DFT results

pristine Cu(111), ordered monolayer of the thiol C12H10S (R-SH → RS* + ½ H2, R = biphenyl-4-yl), coverage 4.55 molecules nm⁻², 2 per surface cell; rev-vdW-DF2 (remark: this kind of calculation missed its lab check; without the metal adatoms that real thiolates bind; such tilts were far too large); mean chain tilt from the substrate normal: 19 deg
4-monolayer-thick MoS₂ film stacked AbA/BcB/CbC/AcA from bottom to top, stacking listed bottom to top, anions in uppercase; HSE06 on r2SCAN+rVV10 geometries (remark: not checked against measurements); energy of the valence band top at the Gamma point measured from the vacuum level above: -5.744 eV; share of the VBM partial charge density in layer 1 from the bottom: 10 %; share of the VBM partial charge density in layer 2 from the bottom: 40 %; share of the VBM partial charge density in layer 3 from the bottom: 40 %; share of the VBM partial charge density in layer 4 from the bottom: 10 %; conduction band minimum at K relative to the top vacuum level: -4.212 eV
gaseous CaBr2⁻, doublet, anion of: calcium dibromide; ωB97X-D3(BJ); center-to-ligand Ca-Br separation: 2.681 Å; Br-Ca-Br bond angle: 121 deg
wurtzite AlN with Mg on 16.7% of the cation sites and Ge on 16.7% of the cation sites, stress-free, one quasi-random Al32Mg8Ge8N48 cell; DFT (LDA); open-circuit LA velocity along c, v_L^D: 9.76 km s⁻¹
C₂H₄ on Si-terminated CoSi₂(111); r2SCAN+rVV10//rev-vdW-DF2 (remark: the same calculation in rev-vdW-DF2 missed its lab check on binding energies); ΔG_ads (harmonic approximation, 200 °C, 10 Pa): 0.17 eV; ΔG_ads (harmonic approximation, 300 °C, 10 Pa): 0.42 eV; ΔG_ads (harmonic approximation, 400 °C, 10 Pa): 0.67 eV
wurtzite GaN with La on 16.7% of the cation sites, (0001) film at 0% biaxial strain, one quasi-random Ga40La8N48 cell, uniform polarization reversal through the layered hexagonal structure; r2SCAN+rVV10 (remark: not checked against measurements); ferroelectric switching barrier: 448.9 meV per formula unit; total energy change on polarization reversal with the dopant configuration frozen: 10.1 meV per formula unit; c-axis spontaneous polarization, half the polarization change on switching: 120.3 μC/cm2
adsorbed Al(C₂H₅)(acac) on the mixed Al/Rh-terminated RhAl(110) surface, acac: acetylacetonate; optB88-vdW//rev-vdW-DF2 (remark: the same calculation in rev-vdW-DF2 missed its lab check); ΔE_form (ref. Al(s), CH₄(g), H₂O(g), H₂(g)): 2.60 eV
SiH2I2 adsorbed on a free monolayer of h-BN, coverage 0.74 per nm², intact; rev-vdW-DF2//r2SCAN+rVV10 (remark: not checked against measurements); E_slab+ads − E_slab − E_ads,free: -0.38 eV
gas-phase reaction of RhCl(PF₃)₂ with H₂O giving the oxidative-addition product RhH(OH)Cl(PF₃)₂; transition-state theory with Eckart tunneling on r2SCAN-D4//ωB97X-D3(BJ) (remark: the same calculation in ωB97M-V missed its lab check on rates; may be far slower at low pressure); log₁₀[k_∞(100 °C)/(cm³ molec⁻¹ s⁻¹)]: -19.0; log₁₀[k_∞(200 °C)/(cm³ molec⁻¹ s⁻¹)]: -17.9; log₁₀[k_∞(300 °C)/(cm³ molec⁻¹ s⁻¹)]: -17.1; log₁₀[k_∞(400 °C)/(cm³ molec⁻¹ s⁻¹)]: -16.5
O interstitial in an amorphous In-Ga mixed oxide (In:Ga = 1:2 by moles of metal), site forming a peroxide in charge state 0, one O bonded to Ga (1.95 Å) and In (2.25 Å), the other to Ga (1.97 Å) and In (2.30 Å); DFT-HSE06 (remark: a learned potential made the glass; not checked against measurements, and a related check on crystals missed; one site in one model; includes a lasting rearrangement of the glass); transition level ε(2-/0) measured from the VBM: 1.55 eV
fluorinated m-HfO₂(1̄11) with 18.3 F/nm², ligand transfer F* + BCl3 → Cl* + BFCl2, which hands Cl to a top Hf atom (originally bonded to 5 F and 3 O), lateral cell area of 1.31 nm²; HSE06-D3(BJ)//r2SCAN+rVV10 (remark: not checked against measurements; a surface atom is also pulled from its site; the starting site has a lower form; the surface is metastable, as it has a lower form); ΔE_rxn (separated reactants → adsorbed products, before desorption): -0.37 eV
BHCl* dissociation to BCl* + H* at the (0001) surface of ruthenium; rev-vdW-DF2 (remark: not checked against measurements); reaction energy relative to isolated adsorbed species, without coadsorbate interactions: -0.24 eV
Co (space group P6₃/mmc, hexagonal), free-standing [0001] nanowire (d = 1.05 nm), 33 atoms/cell; DFT-PBEsol; mean change in bond length after relaxation, relative to the as-cut structure: -1.2 %; largest center-to-center distance between atoms across the nanowire: 9.7 Å
amorphous In-Zn-O with In:Zn = 1:1, O atom (bonded to 3 In; 3.79 Å from the defect) at an O vacancy holding two H (charge +2; as one H on metal and a hydroxyl; the missing O was bonded to 2 In and 1 Zn; nearest metals Zn at 1.9 Å, In at 2.0 Å, In at 2.3 Å, In at 3.2 Å and In at 3.4 Å); DFT-r2SCAN (remark: not checked against measurements; a learned potential made the glass; without the cell's charged background, about 0.2 eV higher per unit of positive charge; with the core hole its sign may differ); O 1s XPS binding energy shift (initial-state approximation) referenced to the mean of all O sites in the defect-free film: -0.15 eV; defect-induced initial-state shift in the O 1s binding energy of the same atom: 0.04 eV
α-Si₃N₄, substitutional bismuth impurity at the silicon site, Wyckoff position 6c, coordinated by 4 N at an average distance of 1.74 Å; DFT-r2SCAN; bismuth Bader net charge at a total defect charge of +1: 2.17 e; bismuth Bader net charge at a total defect charge of -1: 1.66 e; bismuth Bader net charge at a total defect charge of -3: 0.71 e; bismuth Bader net charge at a total defect charge of -4: 0.48 e; bismuth Bader net charge at a total defect charge of -5: 0.15 e
low-cristobalite SiO₂ (101) facet terminated by single silanols at 4.9/nm², O atom (in C4H9Cl2HfO; bonded to C and Hf; accepting an H bond from O) of the adsorbed product of the step O-HfCl3* + tBuOH → O-HfCl2(OtBu)* + HCl (earlier: HfCl4 binds at O-H and loses Cl as HCl), surface concentration Γ = 0.61 nm⁻²; PBEsol ΔSCF on r2SCAN+rVV10 geometries (remark: not checked against measurements; the product may have lower forms); core-level O 1s binding-energy shift (relative to O bonded to H and C in gaseous tBuOH): -1.31 eV
amorphous In-Ga-Zn oxide (In:Ga:Zn = 1:2:1), Ga atom (bonded to 4 O; 3.33 Å from the defect) at an O vacancy holding one H (charge -1; as H on metal; the missing O was bonded to 1 In, 1 Ga and 1 Zn; nearest metals In at 2.0 Å, Zn at 2.1 Å, Ga at 2.6 Å, Ga at 3.2 Å and Zn at 3.5 Å); DFT-r2SCAN (remark: not checked against measurements; a learned potential made the glass; metals trap two of the electrons, and in HSE06 such forms are almost never as stable as charge +1; includes a lasting rearrangement of the glass; without the cell's charged background, about 0.2 eV higher per unit of positive charge; with the core hole its sign may differ); Ga 1s XPS binding energy shift (initial-state approximation) referenced to the mean of all Ga sites in the defect-free film: -0.07 eV; defect-induced initial-state shift in the Ga 1s binding energy of the same atom: -0.17 eV
alpha-Al₂O₃ (space group R3̄c, rhombohedral), nitrogen-vacancy pair (N_O–V_Al), most favourable atomic arrangement for each defect charge; DFT-r2SCAN (remark: the supercell may bias an open shell's anisotropy; not checked against measurements); lowest principal elastic dipole moment at charge -1 and E_F = E_v (positive sign: defect expands the lattice): -3.7 eV; P_2 (principal elastic dipole components ordered P_1 ≤ P_2 ≤ P_3, positive = expansive), q = -1, E_F = E_VBM: 6.8 eV; highest principal component of the elastic dipole tensor, P_max (charge state -1, Fermi level at the valence band maximum, positive for expansion of the host): 15.6 eV
homogeneous gas-phase silylation step AlH(CH₃)₂ + SiH₄ → AlH(SiH₃)(CH₃) + CH₄; PW6B95-D3(BJ)//ωB97X-D3(BJ) (remark: not checked against measurements); ΔH‡(298 K) relative to separated reactants on the singlet surface: 119.9 kJ/mol
neutral Se atom interacting with a neutral Kr atom in vacuum, lowest-energy electronic solution found, vs. two non-interacting atoms; scalar-relativistic MP2 (remark: not checked against measurements); interaction energy at a separation of 3.25 Å: 0.051 eV; interaction energy at a separation of 3.5 Å: 0.002 eV
gaseous Fe(C2Me2)(CO)3, name: (2-butyne)tricarbonyliron; binary-encounter-Bethe (BEB) theory on Hartree-Fock orbitals with an ωB97M-V threshold (remark: not checked against measurements; its ionization threshold is unsure; Hartree-Fock's electronic state may differ from DFT's); peak electron-impact total ionization cross section (TICS): 19.8 Å²; electron energy E_max at peak ionization cross section: 90 eV
gas-phase dissociation Al(iBu)Cl2⁺ → Al(iBu)Cl + Cl⁺; ωB97M-V//ωB97X-D3(BJ) (remark: not checked against measurements); dissociation energy (T = 0 K): 8.90 eV
AlH₂Cl* dissociation to AlHCl* + H* at the (110) surface of molybdenum; r2SCAN+rVV10//rev-vdW-DF2 (remark: this method puts whole depositions too far uphill); reaction energy relative to isolated adsorbed species, without coadsorbate interactions: -0.28 eV
In₃Ni₂ (space group P3̄m1, trigonal); PBEsol + Boltzmann transport (remark: the same calculation in r2SCAN missed its lab check); electron-phonon resistivity at 295 K along [100]: 6.39 μΩ cm; ρ_ph along the c axis at 295 K: 9.33 μΩ cm; directionally averaged electron-phonon resistivity at 295 K: 7.14 μΩ cm